Computed values

[ωB97M-V//ωB97X-D3(BJ)] gaseous AlCpH2, name: (cyclopentadienyl)dihydridoaluminium: energy of the optimised cation relative to the vertically ionised molecule = -0.23 eV
[ωB97M-V//ωB97X-D3(BJ)] gaseous BMe(NMe2)2, name: bis(dimethylamino)(methyl)borane: energy of the optimised cation relative to the vertically ionised molecule = -0.14 eV
[ωB97M-V//ωB97X-D3(BJ)] gaseous Mo(vinyl)F5, name: pentafluoro(vinyl)molybdenum: energy of the rearranged cation relative to the cation at the neutral geometry = -2.98 eV, anion energy change on optimisation from the neutral molecule's geometry = -0.53 eV
[ωB97M-V//ωB97X-D3(BJ)] gaseous Hf(NMe2)3(OEt), name: tris(dimethylamido)(ethoxo)hafnium: energy of the optimised cation relative to the vertically ionised molecule = -0.74 eV
[ωB97M-V//ωB97X-D3(BJ)] gaseous Ir(cod), name: (1,5-cyclooctadiene)iridium: energy of the optimised cation relative to the vertically ionised molecule = -0.14 eV, anion energy change on optimisation from the neutral molecule's geometry = -0.07 eV
[ωB97M-V//ωB97X-D3(BJ)] gaseous As(NH2)3, name: triaminoarsine: energy of the optimised cation relative to the vertically ionised molecule = -0.75 eV
[ωB97M-V//ωB97X-D3(BJ)] gaseous ClCO, name: chloroformyl radical: energy of the optimised cation relative to the vertically ionised molecule = -1.83 eV, adiabatic minus vertical energy of the anion (relaxed anion is a loose complex of fragments) = -1.95 eV
[ωB97M-V//ωB97X-D3(BJ)] gaseous P(OH), name: hydroxophosphorus: energy of the optimised cation relative to the vertically ionised molecule = -0.23 eV, anion energy change on optimisation from the neutral molecule's geometry = -0.12 eV